DFT results

Ga4N3P (Imm2, #44) by PBE+D3(BJ) => formation energy -0.06 eV per atom